Calculated properties

## hydroxylated α-cristobalite SiO2(101) (single silanols, 4.9 OH/nm²), band of the O-H stretch of hydrogen-bonded OH bonded to Si (the lower in wavenumber of 2 such; one mode per cell) at the reacting site after the step O-H* + SiMe3(NEt2) → O-SiMe2(NEt2)* + CH4, cell area 1.6 nm²
GGA-PBEsol results
remark: the product may have lower forms
mean length of the stretching bonds: 1.074 Å

## InGaZnO4 (amorphous, surface OH: 6.9 nm⁻²), band of the Si-O stretch of O bonded to Ga and Si (mixed with the Ga-O stretch of O bonded to Ga and Si; 2 modes per cell) at the reacting site after the step O-H* + O-SiMe2(NMe2)* → (O)2SiMe2* + HNMe2 (earlier: SiMe2(NMe2)2 binds at O-H and loses NMe2 as HNMe2), cell area 1.2 nm²
GGA-PBEsol results
remark: one small patch, and a learned potential made the glass; the product may have lower forms
mean length of the stretching bonds: 1.649 Å

## hydroxylated α-Al2O3(0001) (15.3 bridging OH/nm²), band of the antisymmetric Hf-O stretch of OH bonded to Hf (mixed with the bend of OH bonded to Hf; the higher in wavenumber of 2 such; one mode per cell) at the reacting site before the step O-H* + O-Hf(OH)3* → (O)2Hf(OH)2* + H2O (earlier: HfCl4 binds at O-H and loses Cl as HCl, then H2O replaces the grafted group's Cl with OH, releasing HCl (three times)), cell area 1.4 nm²
GGA-PBEsol results
mean length of the stretching bonds: 1.993 Å

## amorphous Si3N4 with 4.3 NH2 and 4.3 NH per nm², band of the N-H stretch of NH bonded to two Si (one mode per cell) at the reacting site before the step N-H* + SiMe3(NMe2) → N-SiMe3* + HNMe2, 1.2 nm² cell
r2SCAN+rVV10 results
remark: one small patch, and a learned potential made the glass
mean length of the stretching bonds: 1.010 Å
Cartesian force constant between the bond's two atoms (along the bond): 42.4 eV/Å²

## OH/H-terminated Ge(100)-(2×1) (one of each per dimer, all OH on the same side of the dimer row), band of the N-C stretch of CH2 bonded to C and N (mixed with the C-C stretch of CH3 bonded to C; rock of CH3 bonded to C; 2 modes per cell) at the reacting site after the step O-H* + Hf(NEtMe)4 → O-Hf(NEtMe)3* + HNEtMe, cell area 1.3 nm²
r2SCAN+rVV10 results
remark: the product may have lower forms
mean length of the stretching bonds: 1.458 Å
Cartesian force constant between the bond's two atoms (along the bond): 18.6 eV/Å²
share of the named motion in the band: 25 %

## H/Si(100)-(2×1) at 1 ML coverage (one H on each dimerized Si), band of the C-C stretch of CH3 bonded to C (the lower in wavenumber of 2 such; 2 modes per cell) at the reacting site after the step Si-H* + Ir(acac)3 → Si-Ir(acac)2* + Hacac, cell area 1.2 nm²
GGA-PBEsol results
remark: the product may have lower forms
mean length of the stretching bonds: 1.497 Å

## (2×2)-O/Ru(0001), 0.25 ML in hcp hollow sites, band of the symmetric Ti-O stretch of O bonded to three Ru and Ti (mixed with the Ru-O stretch of O bonded to three Ru and Ti; one mode per cell) at the reacting site after the step TiCl4 → TiCl3* + Cl*, cell area 1.0 nm²
r2SCAN+rVV10 results
remark: the product may have lower forms
mean length of the stretching bonds: 1.839 Å
Cartesian force constant between the bond's two atoms (along the bond): 12.0 eV/Å²
share of the named motion in the band: 47 %

## clean Ir(111), band of the antisymmetric Ir-O stretch of O bonded to three Ir (2 modes per cell) at the reacting site after the step RuO4 → RuO3* + O*, cell area 1.0 nm²
GGA-PBEsol results
remark: the product may have lower forms
mean length of the stretching bonds: 2.043 Å

## clean Mo(110), band of the antisymmetric W-F stretch of F bonded to Mo and W (mixed with the Mo-F stretch of F bonded to Mo and W; one mode per cell) at the reacting site after the step WF4* → WF3* + F* (earlier: WF6 dissociates at its bond to F, then the fragment gives F to the face), cell area 1.1 nm²
r2SCAN+rVV10 results
remark: the product may have lower forms
mean length of the stretching bonds: 1.986 Å
Cartesian force constant between the bond's two atoms (along the bond): 11.7 eV/Å²

## pristine m-HfO2(-111) surface, band of the Si-O stretch of O bonded to two Hf and Si (mixed with the skeletal bend at Si bonded to three C and O; one mode per cell) at the reacting site after the step SiMe3Cl → SiMe3* + Cl*, cell area 1.3 nm²
GGA-PBEsol results
remark: the product may have lower forms
mean length of the stretching bonds: 1.688 Å